Formula & System & Functional & Remark & Quadrupole coupling C_Q of ¹⁷O [MHz] \\
\hline
reduced-density amorphous InGaZnO$_4$ (ρ = 5.24 g cm⁻³) & O atom (bonded to 2 In and 1 Ga; 3.90 Å from the defect) at an O vacancy (charge 0; the missing O was bonded to 1 Ga and 2 Zn; nearest metals Zn at 1.4 Å, Zn at 1.6 Å, Ga at 1.6 Å, Zn at 3.5 Å and Ga at 3.6 Å) & HSE06 on r²SCAN geometries & such values missed their lab check; a learned potential made the glass & 4.41 \\